{"formula": "TaNbN₂", "sg": "P-6m2, no. 187", "xc": "PBEsol", "density of states within about 0.2 eV of the Fermi level [states/eV per atom]": 0.197, "mean Fermi velocity [10⁵ m/s]": 4.345}
{"formula": "HfZrN₂", "sg": "P-6m2, no. 187", "case": "(0001) plane strained biaxially by +2.4%, remaining dimensions unchanged", "xc": "LDA", "density of states within about 0.2 eV of the Fermi level [states/eV per atom]": 0.263, "energy relative to the unstrained cell [meV/atom]": 27.80, "mean in-plane stress, positive in tension [GPa]": 15.53}
{"formula": "Bi₂RuFeO₆", "sg": "R3, no. 146", "case": "+2.4% [0001] uniaxial strain", "xc": "r²SCAN", "density of states within about 0.2 eV of the Fermi level [states/eV per atom]": 0.593, "spin polarisation near the Fermi level [%]": 3.15, "largest spin moment on one atom [μB]": 3.924}
{"formula": "RuCo", "sg": "P3m1, no. 156", "xc": "r²SCAN", "density of states within about 0.2 eV of the Fermi level [states/eV per atom]": 0.973, "spin polarisation near the Fermi level [%]": -12.23, "largest spin moment on one atom [μB]": 1.914}
{"formula": "CdCrSi", "sg": "C2, no. 5", "xc": "SCAN", "density of states within about 0.2 eV of the Fermi level [states/eV per atom]": 0.525, "spin polarisation near the Fermi level [%]": 5.90, "largest spin moment on one atom [μB]": 1.810}
{"formula": "WHfSi₂", "sg": "P-6m2, no. 187", "xc": "PW91", "density of states within about 0.2 eV of the Fermi level [states/eV per atom]": 0.463, "mean Fermi velocity [10⁵ m/s]": 4.259}
{"formula": "AsSb", "sg": "R3m, no. 160", "xc": "PBE", "remark": "doubtful", "density of states within about 0.2 eV of the Fermi level [states/eV per atom]": 0.048}
{"formula": "GeInSbTe₄", "sg": "R3m, no. 160", "case": "keeping the GeBiSbTe₄ lattice", "xc": "r²SCAN", "remark": "doubtful", "density of states within about 0.2 eV of the Fermi level [states/eV per atom]": 0.587}